{"formula": "BaSr2As2O8", "sg": "R-3m", "xc": "DFT (r2SCAN)", "mean Bader atomic volume of barium [Å^3]": 22.5, "mean Bader atomic volume of strontium [Å^3]": 16.5, "mean Bader atomic volume of arsenic [Å^3]": 7.5, "mean Bader atomic volume of oxygen [Å^3]": 14.6}
{"formula": "PuK6O6", "sg": "R-3", "xc": "r²SCAN+U", "mean Bader atomic volume of potassium [Å^3]": 20.0, "mean Bader atomic volume of plutonium [Å^3]": 14.3, "mean Bader atomic volume of oxygen [Å^3]": 17.3}
{"formula": "Pd4MgSr2As3", "sg": "P-4m2", "xc": "DFT (r2SCAN)", "mean Bader atomic volume of strontium [Å^3]": 18.3, "mean Bader atomic volume of magnesium [Å^3]": 6.7, "mean Bader atomic volume of palladium [Å^3]": 22.5, "mean Bader atomic volume of arsenic [Å^3]": 22.3}
{"formula": "BaSrZn2Ge2", "sg": "P-3m1", "xc": "DFT (r2SCAN)", "mean Bader atomic volume of barium [Å^3]": 28.6, "mean Bader atomic volume of strontium [Å^3]": 20.1, "mean Bader atomic volume of zinc [Å^3]": 21.2, "mean Bader atomic volume of germanium [Å^3]": 32.4}
{"formula": "MnNi6Rh", "sg": "P4/mmm", "xc": "DFT (r2SCAN)", "mean Bader atomic volume of manganese [Å^3]": 10.2, "mean Bader atomic volume of nickel [Å^3]": 11.1, "mean Bader atomic volume of rhodium [Å^3]": 14.4}
{"formula": "InS", "sg": "I4/mmm", "xc": "DFT (r2SCAN)", "mean Bader atomic volume of indium [Å^3]": 19.3, "mean Bader atomic volume of sulfur [Å^3]": 25.3}
{"formula": "La2LiGe4Si2", "sg": "Cmmm", "xc": "DFT (r2SCAN)", "mean Bader atomic volume of lithium [Å^3]": 2.7, "mean Bader atomic volume of lanthanum [Å^3]": 22.6, "mean Bader atomic volume of germanium [Å^3]": 23.4, "mean Bader atomic volume of silicon [Å^3]": 25.8}
{"formula": "Li2SbSe3", "sg": "C2/m", "xc": "DFT (r2SCAN)", "mean Bader atomic volume of lithium [Å^3]": 3.9, "mean Bader atomic volume of antimony [Å^3]": 19.5, "mean Bader atomic volume of selenium [Å^3]": 33.7}